DFT results

zinc selenite (ZnSeO3) [Pnma], vacancy on the Zn sublattice / r2SCAN with HSE06 band edges / (-/2-) thermodynamic transition level above the valence band edge: 1.39 eV / (-/2-) thermodynamic transition level below the conduction band edge: 3.79 eV
double perovskite Ca2CoTeO6, (0 1 0) slab, O-terminated, with O beneath / r2SCAN+U / perpendicular relaxation of the outermost oxygen atoms away from the slab's central plane: -0.13 Å
Hg0.629Mg0.371Te [F-43m], random alloy / r2SCAN+rVV10 / avg. NN spacing (Hg–Te): 2.83 Å / avg. NN spacing (Mg–Te): 2.78 Å
Cd3Te2Se [Cc], antisite Te on the Cd sublattice, 4a (0.0, 0.24, 0.52) / r2SCAN+rVV10 with HSE06 band edges / ZPL energy for electron capture by the +1 charge state: 0.84 eV / Franck–Condon shift for electron capture at charge +1: 0.35 eV / mean energy of the phonons coupled to electron capture by a center of charge +1: 15 meV / lower-bound estimate of the Huang–Rhys parameter S for electron trapping in charge state +1: 24.0 / classical electron capture barrier for charge state +1: 0.17 eV / peak emission energy Eem for electron capture at charge +1 (if radiative): 0.49 eV
Ba3ZnON2 [P4/mmm], Ba vacancy, site 1a at 0 0 0 / r2SCAN with HSE06 band edges / (0/-) thermodynamic transition level above the valence band edge: 0.00 eV / (0/-) thermodynamic transition level below the conduction band edge: 1.29 eV / (-/2-) thermodynamic transition level above the valence band edge: 0.01 eV / (-/2-) thermodynamic transition level below the conduction band edge: 1.28 eV
BaIrP [P213], (111) surface, ending in Ba over P / DFT-r2SCAN / work function: 2.9 eV
monoclinic hafnia [P2_1/c], N–Si defect pair (N_O–Si_Hf) / DFT-HSE06 (remark: N_O–Si_Hf(+5) can rearrange into a lower defect; shallow levels aren't counted) / max. stable charge state: 5 e
BS2 [P21/c], interstitial H / DFT-HSE06 / (+/-) thermodynamic transition level above the valence band edge: 1.31 eV / (+/-) thermodynamic transition level below the conduction band edge: 1.96 eV
Li2Ca [Fd-3m], (111) surface, ending in half a plane of Li over Ca / DFT-r2SCAN / work function: 2.7 eV
ε-Ag3Sn, (0 1 0) slab, terminated by half a plane of Ag, with AgSn beneath / DFT-r2SCAN / perpendicular relaxation of the outermost silver atoms away from the slab's central plane: -0.31 Å
rhombohedral YOF [R-3m], Zr on Y's site / DFT-HSE06 / (2-/3-) thermodynamic transition level above the valence band edge: 6.62 eV / (2-/3-) thermodynamic transition level below the conduction band edge: 0.02 eV
Mn2Sb3Te [Pm], (001) surface, ending in Te over Mn / DFT-r2SCAN / work function: 4.8 eV